## rhombohedral AgCo$_{4}$MnTe$_{2}$Se$_{6}$ (space group R3m, no. 160)
PBEsol+DMFT results
theoretical band gap E$_{g}$: 0.00 eV

## rhombohedral Ta$_{6}$NbCo$_{6}$ (10$\bar{1}$1) (space group R$\bar{3}$m, no. 166), 4.2-Å-thick slab
HSE06 results
theoretical band gap E$_{g}$: 0.00 eV

## ullmannite-type IrBiSe (0 0 1), 6.3-Å-thick slab
HSE12s+SOC results
theoretical band gap E$_{g}$: 0.58 eV

## In2Te2S3 (space group C2/m)
HSE06+D3 results
theoretical band gap E$_{g}$: 1.05 eV

## monoclinic Ga$_{3}$Al$_{2}$N$_{2}$SbP$_{2}$ (space group Cm, no. 8)
r2SCAN results
theoretical band gap E$_{g}$: 0.00 eV

## ZrMnRh2 (space group Fm-3m), (110) surface, 6.6 Å film
HSE06 results
theoretical band gap E$_{g}$: 0.00 eV

## orthorhombic Nb$_{3}$Pd (0 1 0) (space group Cmmm, no. 65), 4.4-Å-thick slab
HSE12s results
theoretical band gap E$_{g}$: 0.00 eV

## TiNb, (110) film, ~10 Å thick, outermost Nb replaced by Ta
HSE06 results
theoretical band gap E$_{g}$: 0.00 eV

## TiMoC2 (space group R-3m), (10-10) surface, 5.3 Å film
BEEF-vdW results
theoretical band gap E$_{g}$: 0.00 eV

## Ag$_{3}$Cu, (110) film, thickness ≈ 8 Å, indexed as {100} in the underlying cubic cell
HSE12s results
theoretical band gap E$_{g}$: 0.00 eV

## tetragonal Mg$_{5}$STe$_{4}$ (space group I$\bar{4}$m2, no. 119)
mBEEF results
theoretical band gap E$_{g}$: 3.10 eV

## tetragonal AgBGeO$_{4}$ (space group I$\bar{4}$, no. 82)
HLE17 results
theoretical band gap E$_{g}$: 3.27 eV

## trigonal SrMg$_{2}$P$_{2}$O$_{8}$ (10$\bar{1}$1) (space group P$\bar{3}$, no. 147), 7.8-Å-thick slab
HSE06 results
theoretical band gap E$_{g}$: 5.95 eV

## monoclinic BaSr$_{3}$Cu$_{2}$Si$_{4}$O$_{14}$ (space group Cm, no. 8)
HSE06 results
theoretical band gap E$_{g}$: 3.66 eV

## RhPt8Al2 (space group C2/m), (001) surface, 11.8 Å film
r2SCAN results
theoretical band gap E$_{g}$: 0.00 eV

## HfNb2Sn (space group P21/m)
HSE06 results
theoretical band gap E$_{g}$: 0.00 eV

## monoclinic MgPd$_{2}$Ag$_{6}$ (space group C2/m, no. 12)
r²SCAN+rVV10 results
theoretical band gap E$_{g}$: 0.00 eV

## tetragonal Ti$_{2}$VSn (1 1 0) (space group P4/mmm, no. 123), 4.7-Å-thick slab
HSE03 results
theoretical band gap E$_{g}$: 0.00 eV

## Sc2Al3Ge2 (space group C2/m), (100) surface, 4.8 Å film
r2SCAN results
theoretical band gap E$_{g}$: 0.00 eV

## Pt3Pd2Zn4 (space group P-3m1), (0001) surface, 8.0 Å film
HSE06 results
theoretical band gap E$_{g}$: 0.00 eV

## rhombohedral BaRhPt$_{2}$Ga$_{4}$ (space group R$\bar{3}$m, no. 166)
HISS results
theoretical band gap E$_{g}$: 0.00 eV

## cubic Nb$_{2}$Ru$_{6}$B (1 1 1) (space group Fm$\bar{3}$m, no. 225), 9.1-Å-thick slab
r²SCAN+D3(BJ)-ATM results
theoretical band gap E$_{g}$: 0.00 eV

## zinc-blende AlP (space group F-43m)
GW (G0W0@r²SCAN) results
theoretical band gap E$_{g}$: 2.55 eV
experiment: band gap = 2.45 eV (zincblende, 298 K, indirect)

## cubic RhNiAl$_{2}$ (1 1 0) (space group Fm$\bar{3}$m, no. 225), 8.3-Å-thick slab
HSE03+SOC results
theoretical band gap E$_{g}$: 0.00 eV

## monoclinic Cs$_{2}$TlSb (0 1 0) (space group P2$_{1}$/m, no. 11), 7.1-Å-thick slab
PBEsol results
theoretical band gap E$_{g}$: 0.40 eV

## tetragonal Sc$_{4}$AsP$_{2}$Se (space group P4/mmm, no. 123)
PBEsol results
theoretical band gap E$_{g}$: 0.00 eV

## orthorhombic K$_{2}$CuNbSe$_{4}$ (0 1 0) (space group Fddd, no. 70), 6.7-Å-thick slab
HISS results
theoretical band gap E$_{g}$: 2.82 eV

## Ca2PN3 (space group Cmce), (001) surface, 5.6 Å film
HISS results
theoretical band gap E$_{g}$: 3.63 eV

## TlLaInCuCl6 (space group R3)
HSE06 results
theoretical band gap E$_{g}$: 2.88 eV

## Rb2PtH6 (space group Fm-3m)
rVV10 results
theoretical band gap E$_{g}$: 3.86 eV

## hexagonal Sc$_{2}$RhGa$_{3}$ (10$\bar{1}$0) (space group P6$_{3}$/mmc, no. 194), 4.5-Å-thick slab
HSE06 results
theoretical band gap E$_{g}$: 0.00 eV

## monoclinic Rb$_{4}$RhO$_{4}$ (space group C2/m, no. 12)
M06-SX results
theoretical band gap E$_{g}$: 2.89 eV